{"compound": "Ti2NbMoSe8", "space_group": "P1", "system": "S substituting for Se (site 1 of 4), 1 in 32", "method": "rVV10", "substitutional energy [eV]": -0.55}
{"compound": "Ti2NbAl9", "space_group": "C2/m", "system": "Ge substituting for Al (site 2 of 5), 1 in 27", "method": "PET-OMAD-S (machine-learned potential)", "substitutional energy [eV]": -0.06}